{"formula": "TaNbAsP", "sg": "Imm2", "xc": "MACE-MPA-0 (machine-learned potential)", "bulk modulus [GPa]": 201}
{"formula": "In3GaN4", "sg": "P-43m", "xc": "GFN1-xTB (tight binding)", "bulk modulus [GPa]": 81}
{"formula": "CsRbAg2F6", "sg": "I422", "xc": "PET-MAD-S 1.6 (machine-learned potential)", "remark": "doubtful", "bulk modulus [GPa]": 65}
{"formula": "HfTa2Si6", "sg": "C222", "xc": "PET-MAD-S 1.6 (machine-learned potential)", "bulk modulus [GPa]": 159}
{"formula": "HgZnS2", "sg": "P3m1", "xc": "Stillinger-Weber (force field)", "bulk modulus [GPa]": 87}
{"formula": "W3GeSi5", "sg": "Fmm2", "xc": "PET-OMat-S (machine-learned potential)", "bulk modulus [GPa]": 207}
{"formula": "TaNb2CN2", "sg": "Imm2", "xc": "PET-OMat-S (machine-learned potential)", "bulk modulus [GPa]": 291}
{"formula": "GeSiO4", "sg": "Pmmm", "xc": "rigid-ion Morse (force field)", "bulk modulus [GPa]": 293}
{"formula": "LiAgCl2", "sg": "P4/mmm", "xc": "DFT-PBEsol", "bulk modulus [GPa]": 48}
{"formula": "Ti2N2O", "sg": "Cmc2_1", "xc": "DFT-PBEsol", "bulk modulus [GPa]": 102}
{"formula": "PdPt3As8", "sg": "R-3", "xc": "PET-OMAD-S (machine-learned potential)", "bulk modulus [GPa]": 136}
{"formula": "Sr5CaSnGeO2", "sg": "Amm2", "xc": "DFT-PBEsol", "bulk modulus [GPa]": 51}